* sodium scandium technetium oxide (Na2Sc2TcO6) (C2/m): r2SCAN shifted to the HSE06 gap index of refraction at 589 nm for light polarized perpendicular to the ab-plane 1.84, refractive index for 589 nm light polarised parallel to the a-axis 2.03, n_b(589 nm) 2.05
* lanthanum iridium gallium silicide (LaIr2GaSi) (I4mm): DFT-r2SCAN C11 272 GPa, C12 108 GPa, C13 86.9 GPa, C33 195 GPa, C44 90.6 GPa, C66 112 GPa
* KTlPu2Br8 (P2/m): r2SCAN+rVV10 density of states effective mass for electrons 19 m₀, N_C (300 K) 2.1e+21 cm⁻³, separation between the lowest conduction band and the next one of the same spin 0.15 eV, valence band DOS mass 28 m₀, VB effective density of states at 300 K 3.8e+21 cm⁻³, energy separation to the next valence band of the same spin 0.09 eV
* calcium palladium phosphide (CaPd3P) (P4/nmm): DFT-r2SCAN Ca 3d PDOS at E_F (states/eV/Ca atom) 0.099, Pd 4d PDOS at E_F (states/eV/Pd atom) 0.37, P 3p PDOS at E_F (states/eV/P atom) 0.67
* potassium manganese hafnium telluride (K2MnHf2Te6) (C2/m): r2SCAN+rVV10 shifted to the HSE06 gap long-wavelength index of refraction 2.98, clamped-ion dielectric permittivity ε(∞) 8.91, optical constant n at 589 nm 2.74, birefringence Δn at long wavelengths 0.600, birefringence at a wavelength of 589 nm 0.236, direct optical absorption onset E_onset at 1 μm⁻¹ 1.43 eV
* Zr2Mn (C2/m): DFT-r2SCAN ρλ figure of merit along the worst transport axis 46.7 ×10⁻¹⁶ Ω m²
* La2MgPt3Al4 intermetallic (P-4m2): DFT-r2SCAN imaginary dielectric function ε_2 (interband only) at 0.5 eV 89, imaginary dielectric function ε_2 (interband only) at 0.75 eV 48, imaginary dielectric function ε_2 (interband only) at 1 eV 30, imaginary dielectric function ε_2 (interband only) at 1.25 eV 22, imaginary dielectric function ε_2 (interband only) at 1.5 eV 22, imaginary dielectric function ε_2 (interband only) at 2 eV 13
* Y2CSe (P63/mmc): r2SCAN with spin–orbit coupling r2SCAN band gap with spin-orbit coupling 0.14 eV